Simulation summary

GFN1-xTB (tight binding) gives 8H-carborundum (+2% biaxial strain in the (0001) plane) a strain energy per atom of 13.35 meV atom⁻¹ and an average in-plane stress (σxx + σyy)/2 (tensile > 0) of 9.180 GPa.
MACE-MPA-0 (machine-learned potential) predicts that a freestanding sheet of tungsten disulphide (WS2) (+1.5% biaxial strain in its plane) has a strain energy per atom of 6.592 meV atom⁻¹ and an average in-plane stress σ2D (+ tensile, − compressive) of 2.309 N/m.
LDA predicts that ordered Al0.5In0.5N (R-3m) (+2.25% uniaxial strain along [0001]) has a strain energy per atom of 7.099 meV atom⁻¹ and a longitudinal stress in uniaxial tension (+) or compression (−) of 10.16 GPa.
LDA gives Cu3Sn (P6_3/mmc) (-3% biaxial strain in the (0001) plane) (remark: doubtful) a strain energy per atom of 16.30 meV atom⁻¹.
MACE-MPA-0 (machine-learned potential) gives In2AlN2As (Pm) (+1.6% biaxial strain in the (010) plane, other dimensions held) a strain energy per atom of 5.949 meV atom⁻¹ and an average in-plane stress (σxx + σyy)/2 (tensile > 0) of 3.268 GPa.
PET-OMat-S (machine-learned potential) predicts that CoAu2Cu3 (P2/m) (+1% biaxial strain in the (001) plane, other dimensions held) has a strain energy per atom of 2.788 meV atom⁻¹ and an average in-plane stress (σxx + σyy)/2 (tensile > 0) of 3.127 GPa.
r²SCAN predicts that BaSr2Ti3O9 (P4/mmm) (-0.8% biaxial strain in the (001) plane) has a strain energy per atom of 2.116 meV atom⁻¹ and an average in-plane stress (σxx + σyy)/2 (tensile > 0) of -3.166 GPa.
r²SCAN gives TiNbO4 (Pmma) (-2.25% uniaxial strain along [010], other dimensions held) a strain energy per atom of 5.068 meV atom⁻¹ and a longitudinal stress in uniaxial tension (+) or compression (−) of -3.742 GPa.
GGA-PBE gives CuPt-ordered GaAlAs2 (R3m) (+3.6% biaxial strain in the (0001) plane) a strain energy per atom of 25.88 meV atom⁻¹ and an average in-plane stress (σxx + σyy)/2 (tensile > 0) of 4.609 GPa.
MACE-MPA-0+D3(BJ) (machine-learned potential) gives CdInAlO4 (R3m) (+1.6% biaxial strain in the (11-20) plane) a strain energy per atom of 4.753 meV atom⁻¹ and an average in-plane stress (σxx + σyy)/2 (tensile > 0) of 3.834 GPa.
r²SCAN gives rock-salt lanthanum mononitride (Fm-3m) (+2% biaxial strain in the (001) plane) a strain energy per atom of 10.09 meV atom⁻¹ and an average in-plane stress (σxx + σyy)/2 (tensile > 0) of 4.261 GPa.
CHGNet 0.3.0 (machine-learned potential) predicts that Nb3AlC2 (P6_3/mmc) (+1% biaxial strain in the (0001) plane) has a strain energy per atom of 1.127 meV atom⁻¹ and an average in-plane stress (σxx + σyy)/2 (tensile > 0) of 1.330 GPa.